Calculations on ZrInGa2 (I-4m2) with r2SCAN yield an in-plane ρλ product of 16.05 10⁻¹⁶ Ω m² and a (ρλ)_c of 17.69 10⁻¹⁶ Ω m².
With PBEsol, we obtain for BeAl2Te3Se (P1) a static dielectric constant κ of 10.2.